First-principles data

According to PBEsol, tetragonal CuAgBa<sub>2</sub>O<sub>4</sub> (No. 123) has a crystallographic density D<sub>x</sub> of 6.826 g/cc, an avg. NN distance r<sub>NN</sub> of 2.168 Å, a unit cell dimension a of 5.794 Å, a c-axis length of 3.696 Å and an average distance between Ba and its 8 nearest neighbours of 2.761 Å.